| compound | symmetry | functional | enthalpy of mixing ΔH_mix from the Imm2 end members InGa2Sb3 and AlGa2Sb3 [meV atom⁻¹] |
|---|---|---|---|
| AlInGa4Sb6 | Cm | DFT-PBE | 2.127 |